Calculated properties

PBEsol predicts that the band of the torsion of OH bonded to Ta (the lower in wavenumber of 2 such; one mode per cell) at the reacting site before the step Ta-O-H* + HfCl4 → Ta-O-HfCl3* + HCl (earlier: TaCl5 binds at O-H and loses Cl as HCl, then H2O replaces the grafted group's Cl with OH, releasing HCl (four times)) on α-cristobalite SiO2(101) slab bearing 4.9 single silanols (≡Si-OH) per square nanometer of surface (lateral cell size 1.6 nm²) (remark: not checked against measurements; less sure, as it couples to atoms that were held) has an IR intensity per cell from the dynamic dipole normal to the surface of 87 km/mol.
rev-vdW-DF2 gives the band of the Si-H stretch of SiH bonded to three Mo (one mode per cell) at the reacting site after the step SiH3(NiPr2) → SiH3* + NiPr2* on clean Mo(110) (lateral cell size 1.1 nm²) (remark: not checked against measurements; the product may have lower forms) an IR intensity per cell from the dynamic dipole normal to the surface of 30 km/mol.
r2SCAN+rVV10 gives the band of the torsion of OH bonded to Ga (mixed with the rock of CH3 bonded to Sn; one mode per cell) at the reacting site after the step O-SnMe3* + H2O → O-SnMe2(OH)* + CH4 (earlier: SnMe4 binds at O-H and loses Me as CH4) on amorphous InGaZnO4 with 6.9 OH per nm² (1.2 nm² cell) (remark: not checked against measurements; one small patch, and a learned potential made the glass; the product may have lower forms) an IR intensity per cell from the dynamic dipole normal to the surface of 22 km/mol.
HSE06-D3(BJ) predicts that the band of the N-H stretch of hydrogen-bonded NH bonded to two Si (one mode per cell) at the reacting site after the step N-H* + SiMe3(NMe2) → N-SiMe3* + HNMe2 on β-Si3N4(10-10) with surface densities of 4.5 nm⁻² for NH2 and 4.5 nm⁻² for NH (lateral cell size 1.3 nm²) (remark: not checked against measurements; the product may have lower forms) has an IR intensity per cell from the dynamic dipole normal to the surface of 0.4 km/mol.
PBEsol predicts that the band of the Ge-H stretch of GeH3 bonded to Ge (mixed with the Si-H stretch of SiH bonded to three Si; 2 modes per cell) at the reacting site after the step Ge2H6(g) → GeH3* + GeH3* (at two bonded surface atoms (bare Ge and bare Ge)) on otherwise H-passivated (110) surface of Si (lateral cell size 1.3 nm²) (remark: not checked against measurements; the product may have lower forms; rough, from few k-points) has an in-plane infrared intensity Ix + Iy per cell of 580 km/mol.
rev-vdW-DF2 gives the band of the rock of CH3 bonded to C (mixed with the twist of CH2 bonded to C and Ir; the highest in wavenumber of 3 such; 2 modes per cell) at the reacting site after the step ZnEt* → Zn* + Et* (earlier: ZnEt2 dissociates at its bond to Et) on clean Ir(111) (lateral cell size 1.0 nm²) (remark: not checked against measurements; the product may have lower forms) an IR intensity per cell from the dynamic dipole normal to the surface of 0.0 km/mol.
PBEsol gives the band of the torsion of OH bonded to Hf (mixed with the motion of the slab's own bonds; one mode per cell) at the reacting site before the step O-H* + Si(nPr)Cl3 → O-Si(nPr)Cl2* + HCl on OH-covered monoclinic HfO2(-111) (2.3 terminal OH nm⁻², 2.3 bridging OH nm⁻²) (lateral cell size 1.3 nm²) (remark: not checked against measurements; less sure, as it couples to atoms that were held; rough, from few k-points) an in-plane infrared intensity Ix + Iy per cell of 200 km/mol.
PBEsol predicts that the band of the skeletal bend at N bonded to two C, Hf and Ru (one mode per cell) at the reacting site after the step Hf(NMe2)4 → Hf(NMe2)3* + NMe2* on Ru(0001) with 0.25 ML of O in hcp hollows, (2×2) (lateral cell size 1.0 nm²) (remark: not checked against measurements; the product may have lower forms) has an IR intensity per cell from the dynamic dipole normal to the surface of 1.3 km/mol.